- Tb$_2$ThNi$_2$ (C2/m, no. 12), $\mathrm{H_{i}}$ defect: BEEF-vdW (remark: 4f moments left out) single-atom hydrogen binding energy in the host 0.87 eV, ΔV on adding one H atom 4.2 Å³, change in the cell's net magnetic moment due to a single hydrogen interstitial 0.00 μB
- La$_3$Ni$_2$IrAl$_3$ (P$\bar{6}$2m, no. 189), (21$\bar{3}$0)-oriented surface, spin polarization neglected: r2SCAN surface formation energy 1.22 J m⁻²
- beryllium-doped GaSb with a dopant concentration of 10^19.75 cm⁻³, annealed at 550 °C after growth at 700 °C, an anion share of 0.95 and a hydrogen partial pressure of 10^−0.5 bar: r2SCAN log10 of the hole concentration in cm⁻³ 19.75, decimal logarithm of the compensation charge density in cm⁻³ 15.35, log₁₀ of the solute saturation concentration in cm⁻³ 20.67, chemical potential excess over saturation -0.564 eV
- Cu$_3$TaTe$_2$Se$_2$ (Cmm2, no. 35): r2SCAN+D4 density ρ 6.76 g/cm^3, energy relative to competing phases 2 meV per atom